Calculated properties

We ran DFT-LDA on Al-doped rutile TiO2 with 2 Al replacing Ti and 1 O vacancy per 16 formula units (lowest arrangement found, (001) film clamped to the lattice of RuO2, space group Fmm2, the ideal rutile cell's axes a ≤ b, single domain at 0 K and fixed strain) (remark: the same calculation in r2SCAN+rVV10 missed its lab check; the rutile cell can't hold a distortion that may lower it; functionals disagree over twofold along one direction; functionals disagree on whether it's polar; the cell is polar, so this may be a frozen ferroelectric's response; undoped rutile TiO2 comes out much too soft) and found that its smallest eigenvalue of the static dielectric tensor is 59.9, its middle principal value of the diagonalised static permittivity tensor is 71.2 and its static dielectric constant ε_s (largest principal component) is 266.